Calculated properties

| Compound | Symmetry | Case | Functional | Remark | Result |
|---|---|---|---|---|---|
| CoSb2O3Br2 | - | two-dimensional (2D) nanosheet | DFT (PBEsol) | not the ground state | electron affinity 4.4 eV |
| Nb2Rh2InSb | I-42d | - | PET-OMAD-S (machine-learned potential) | - | lowest optical phonon at the zone centre (negative if imaginary) 95.24 cm⁻¹ |
| Sr2Sc2Bi2S | I4/mmm | (100) surface, 7.3 Å film | DFT-LDA | - | work function 2.6 eV |
| tetragonal ZrNbV2Ge2 | P4mm | Hf_Nb, site fraction 1/4 | DFT (PBEsol) | - | density of states within about 0.4 eV of the Fermi level 0.507 states/eV per atom |
| tetragonal ordered In0.5Ga0.5Se | P4/mmm | - | HISS | - | calculated band gap 0.0 eV |
| hexagonal Hf3Ti2In3(11-20) surface | P63/mcm | 8.2 Å thick film | HSE12s | - | density of states within about 0.2 eV of the Fermi level 1.035 states/eV per atom |
| Hf5NbRu6 | Immm | (001) surface, 20.3 Å film | r2SCAN+SOC | - | density of states within about 0.2 eV of the Fermi level 0.424 states/eV per atom |
| cubic BaW4O12 | Im-3m | neutral V_O, 34 atoms per supercell | GAM | - | density of states within about 0.4 eV of the Fermi level 0.260 states/eV per atom |
| pyrite-type zinc peroxide | - | Nb_Zn, site fraction 1/8 | DFT-LDA | - | net spin moment of the cell 2.995 μB; largest spin moment on one atom 0.559 μB |
| tetragonal silicon disulfide | I-42d | Sb_Si, site fraction 1/8 | DFT-LDA | doubtful | calculated widest gap near the Fermi level 1.191 eV |
| hexagonal Mg6YAg4 | P-6m2 | neutral V_Ag (9-fold site), 33 atoms per supercell | r2SCAN meta-GGA | - | density of states within about 0.4 eV of the Fermi level 0.405 states/eV per atom |
| orthorhombic ordered In0.5Ga0.5As | Cmmm | - | DFT-LDA | - | energy of mixing from InAs and GaAs in the P42/mnm structure 10.47 meV/atom |
| VMoP2 | P-3m1 | neutral V vacancy, 36-atom cell | PBEsol+DMFT | - | largest lasting moment of a d shell in the paramagnet 0.208 μB; largest instantaneous moment of a d shell 1.855 μB |
| orthorhombic GeSi3C3Sn(010) surface | Amm2 | 10.3 Å thick film | HISS | doubtful | density of states within about 0.2 eV of the Fermi level 0.209 states/eV per atom |
| monoclinic PbSnSSe | Cm | As_S (site 1 of 2), site fraction 1/9 | HSE06 hybrid DFT | - | calculated gap between filled and empty levels 0.000 eV |
| rhombohedral MgSc4Ir2Cu | R-3m | neutral V_Cu, 32 atoms per supercell | HISS | - | density of states within about 0.4 eV of the Fermi level 0.523 states/eV per atom |
| orthorhombic La2Ru5Si4 | Fmmm | neutral Si_i, 33 atoms per supercell | r2SCAN meta-GGA | - | largest shift of a host atom 0.588 Å |
| tetragonal ordered AlP0.5Sb0.5(110) surface | I-42d | 10.3 Å thick film | HSE12 | - | calculated smallest direct gap 1.809 eV |
| tetragonal Ta5Mo | P4/mmm | - | HSE06 hybrid DFT | - | calculated band gap 0.0 eV |
| tetragonal AuAgIn4 | P4/mmm | neutral V_Ag, 24 atoms per supercell | r2SCAN meta-GGA | - | density of states within about 0.4 eV of the Fermi level 0.354 states/eV per atom |
| hexagonal tin arsenide(10-10) surface | P63/mmc | 10.3 Å thick film | DFT (PBEsol) | doubtful | density of states within about 0.2 eV of the Fermi level 0.453 states/eV per atom |
| tetragonal LaRu2Zn2C | P4/mmm | - | r2SCAN meta-GGA | - | density of states within about 0.4 eV of the Fermi level 0.450 states/eV per atom |
| ScZr12Al3 | P4/mmm | neutral Zr vacancy (site 5 of 5), 32-atom cell, from the pure elements | r2SCAN meta-GGA | - | defect formation energy 2.4 eV |
| rhombohedral Cu6Zn | R-3 | Li_Zn, site fraction 1/4 | DFT-LDA | - | density of states within about 0.4 eV of the Fermi level 0.292 states/eV per atom |